compound & case & theory & remark & result \\
\hline
bare, unpassivated (100) TiN & N atom (bonded to 2 C and Si, and to Ti of the surface; one of 2 alike) of intact adsorbed SiMe2(NMe2)2, θ = 0.86 nm⁻² & r2SCAN ΔSCF on r2SCAN+rVV10 geometries & not checked against measurements & initial-state part of the N 1s shift (relative to N bonded to 2 C and Si in gaseous SiMe2(NMe2)2, after adding the adsorbate-free surface's work function) 1.85 eV \\
Ru(0001) with 1 ML of H in fcc sites & N atom (bonded to 2 C and Zr; one of 3 alike) of intact adsorbed Zr(NMe2)4, θ = 0.99 nm⁻² & r2SCAN ΔSCF on r2SCAN+rVV10 geometries & not checked against measurements; partly dissociated, with a bond stretched by over 18%; a bond of the surface opens & initial-state part of the N 1s shift (relative to N bonded to 2 C and Zr in gaseous Zr(NMe2)4, after adding the adsorbate-free surface's work function) 1.32 eV \\
SiO$_{2}$ on the Si$_{3}$N$_{4}$ substrate & N atom (bonded to 3 Si at 1.70 to 1.79 Å; 3.3 Å from the defect's centre; 3.7 Å into the amorphous Si3N4 from the interface) at an N vacancy (charge 0; spin moment 1 μB; 5.8 Å into the amorphous Si3N4 from the interface) in a stack & PBEsol ΔSCF on HSE06 geometries & atoms' shifts narrowly missed their lab check; one small model of the interface; atoms move off their sites & initial-state part of the N 1s shift (relative to the mean line inside the amorphous Si3N4 without the defect) -0.26 eV; final-state (screening) part of the N 1s shift (relative to the mean line inside the amorphous Si3N4 without the defect) -0.03 eV \\
clean NiSi(010) slab (Miller indices referred to the Pnma cell with b shortest) & N atom (in C6H18N3Si; bonded to 2 C and Si; N-C 1.45 Å, N-Si 1.72 Å) of reacted SiH(NMe2)3 (split into C6H18N3Si (on Si) and H (on Ni)), θ = 0.89 nm⁻² & r2SCAN ΔSCF on r2SCAN+rVV10 geometries & not checked against measurements; the thin slab distorts; the surface is metastable, as it has a lower form; other products may be lower & initial-state part of the N 1s shift (relative to N bonded to 2 C and Si in gaseous SiH(NMe2)3, after adding the adsorbate-free surface's work function) 1.94 eV \\
adsorbate-free Rh (111) facet & N atom (bonded to 2 C and Zr) of intact adsorbed Zr(NMe2)4, θ = 1.01 nm⁻² & r2SCAN ΔSCF on r2SCAN+rVV10 geometries & not checked against measurements & initial-state part of the N 1s shift (relative to N bonded to 2 C and Zr in gaseous Zr(NMe2)4, after adding the adsorbate-free surface's work function) 1.70 eV \\
bare C54-phase TiSi$_{2}$(001) & N atom (bonded to H and 2 Si) of intact adsorbed SiMe3(NHSiMe3), θ = 0.64 nm⁻² & r2SCAN ΔSCF on r2SCAN+rVV10 geometries & not checked against measurements; the thin slab distorts; the surface is metastable, as it has a lower form; a bond of the surface opens & initial-state part of the N 1s shift (relative to N bonded to H and 2 Si in gaseous SiMe3(NHSiMe3), after adding the adsorbate-free surface's work function) 0.85 eV \\
4H-SiC(0001) with each outermost Si capped by one OH & N atom (in C5H9N2, which has no bond to the surface; bonded to 3 C; one of 2 alike) of reacted 1,3-dimethylimidazol-2-ylidene (turned into C5H9N2 (with H from the slab, with no bond to the surface)), θ = 1.02 nm⁻² & r2SCAN ΔSCF on r2SCAN+rVV10 geometries & not checked against measurements; an idealized termination; other products may be lower & initial-state part of the N 1s shift (relative to N bonded to 3 C in gaseous IMe) 2.76 eV \\
clean Ge(100)-p(2×2) with buckled dimers & N atom (in F2N; bonded to 2 F, and to Ge of the surface) of reacted NF3 (split into F2N (on Ge) and F (on Ge)), θ = 0.78 nm⁻² & r2SCAN ΔSCF on r2SCAN+rVV10 geometries & not checked against measurements; other products may be lower & initial-state part of the N 1s shift (relative to N bonded to 3 F in gaseous NF3) -4.13 eV \\